[DFT-LDA] SnInSbTe4, free-standing 2D crystal: theoretical Eg (direct) = 0.635 eV
[HSE06 hybrid DFT] Mg4Zn2S3Te3 (space group P3m1), at 3 GPa: theoretical Eg (direct) = 2.409 eV, hole effective mass (harmonic mean over directions) = 0.403 m₀
[HSE06+D3(BJ)] rhombohedral K2PdBr6 (space group R-3): theoretical Eg (direct) = 1.461 eV
[HSE06 hybrid DFT] hexagonal RbPbBi (space group P63mc): theoretical Eg (direct) = 0.550 eV
[HSE06 hybrid DFT] orthorhombic PbCO3 (space group Pmmn): theoretical Eg (direct) = 4.981 eV [measured: PbCO3 (Pnma): band gap 4.4 eV]
[r2SCAN meta-GGA] tetragonal BaAgPO4 (space group P-42c): theoretical Eg (direct) = 2.881 eV
[HSE12s] La3Y2LuO9 (space group P3m1): theoretical Eg (direct) = 5.338 eV
[SCAN] monoclinic GaNbO4 (space group C2/m), uniaxially strained by +0.75% along [100]: theoretical Eg (direct) = 4.343 eV